Calculated properties

Ga$_{2}$Se$_{5}$(110) (I4/m); r²SCAN; valence band maximum below the vacuum level 5.79 eV
NOF$_{3}$(201) (Cc); r2SCAN+rVV10; surface energy σ 0.10 J m⁻²
LiNd2HO3 (Immm); r²SCAN; highest principal lattice thermal conductivity (LTC) at 300 K from an r2SCAN phonon BTE calculation 5.83 W/m-K
MnLa$_{2}$BaS$_{5}$ (I4/mcm); HSE; theoretical bandgap 2.26 eV
Ga3Al3O8 (Cm), (11-2) surface; r²SCAN; surface energy σ 1.15 J m⁻²
AcN (Fm$\bar{3}$m); HSE; theoretical smallest direct gap 0.58 eV
V2MoO8 (Pmn21), no spin; r2SCAN+U; theoretical bandgap 1.75 eV
GaZnON (P3m1), temperature: 300, grain: 20; r²SCAN; lattice thermal conductivity κ$_{L}$ in the c direction at 300 K from the phonon BTE with the r2SCAN functional 63.13 W/m-K